{"formula": "Zn on Si's site near the interface of amorphous SiO2 on amorphous InGaZnO4", "case": "5.7 Å into the amorphous SiO2 from interface 2, at a site bonded to 4 O", "xc": "HSE06 hybrid DFT", "remark": "one site in one model", "integrated spin density in charge state -2 [μ_B]": 0.00, "closest-neighbor bond length of the Zn atom, to O, charge state -2 [angstrom]": 1.803, "atomic charge of Zn in the intrinsic atomic orbital basis, charge state -2 [e]": 1.52}
{"formula": "vacant O site near the interface of orthorhombic-phase HfO2(100) on amorphous SiO2", "case": "site 4.5 Å deep in the orthorhombic HfO2 layer from interface 1, bound to 3 Hf atoms", "xc": "HSE06 hybrid DFT", "remark": "one site in one model", "integrated spin density in charge state -1 [μ_B]": 1, "d(Hf–Hf), shortest across the vacancy in the -1 charge state [angstrom]": 3.40, "peak single-atom spin from Hirshfeld population analysis, on Hf, in the -1 charge state [μ_B]": 0.31}
{"formula": "missing oxygen atom with 2 added hydrogen atoms near the Si(001)/Si4O5N2 interface", "case": "a-Si4O5N2 side of interface 1, d = 4.7 Å", "xc": "HSE06 hybrid DFT", "remark": "one site in one model; the passivant doesn't stay bonded at the defect", "integrated spin density in charge state +1 [μ_B]": 1, "peak single-atom spin from Hirshfeld population analysis, on Si, in the +1 charge state [μ_B]": 0.37}
{"formula": "O vacancy with 2 La in place of Hf and Zr beside it near the interface of orthorhombic Hf0.5Zr0.5O2(100) on amorphous Al2O3", "case": "a-Al2O3 side of interface 1, d = 0.0 Å", "xc": "HSE06 hybrid DFT", "remark": "one site in one model", "integrated spin density in charge state 0 [μ_B]": 0.00}
{"formula": "V_As near the In0.5Ga0.5As/InP(001) interface, with the In0.5Ga0.5As pseudomorphic", "case": "z = 9.6 Å into In0.5Ga0.5As, with z = 0 at interface 2, site surrounded by 2 Ga and 2 In nearest neighbours", "xc": "HSE06 hybrid DFT", "remark": "one site in one model; the defect moves or rebonds away from this site", "integrated spin density in charge state -3 [μ_B]": 0.00, "minimum cross-vacancy Ga-In distance, q = -3 [angstrom]": 2.66}
{"formula": "nitrogen dangling bond with two Ga neighbours and one Al neighbour plus an added F atom, near the interface of Si3N4 grown on the polar faces of Al0.25Ga0.75N", "case": "1.1 Å inside Al0.25Ga0.75N from interface 2, Si3N4/Al0.25Ga0.75N on the (000-1) N face", "xc": "HSE06 hybrid DFT", "remark": "one site in one model", "integrated spin density in charge state +3 [μ_B]": 1, "closest-neighbor bond length of the F atom, to N, charge state +3 [angstrom]": 1.441, "atomic charge of F in the intrinsic atomic orbital basis, charge state +3 [e]": -0.23, "peak single-atom spin from Hirshfeld population analysis, on N, in the +3 charge state [μ_B]": 0.63}
{"formula": "O vacancy near the interface of HfO2 on SiO2 on Si(001)", "case": "depth 1.8 Å into a-HfO2 from the second SiO2–HfO2 interface (interface 3), bonded to 3 Hf", "xc": "HSE06 hybrid DFT", "remark": "one site in one model", "integrated spin density in charge state 0 [μ_B]": 0.00, "d(Hf–Hf), shortest across the vacancy in the 0 charge state [angstrom]": 3.15}